formula & method & remark & result \\
\hline
CH3NHC on Cu(111) & rev-vdW-DF2 & - & shortest adsorbate-to-substrate C–Cu bond distance 1.91 Å; d_max(C-N) within the adsorbate 1.46 Å; d(N–H) in the adsorbate 1.02 Å; d(C–H) in the adsorbate 1.10 Å \\
gas-phase reaction BeEt2 → BeHEt + C2H4 & ωB97M(2)//PBE0-D3(BJ) & not checked against measurements & enthalpy of reaction at 298 K 123.9 kJ/mol \\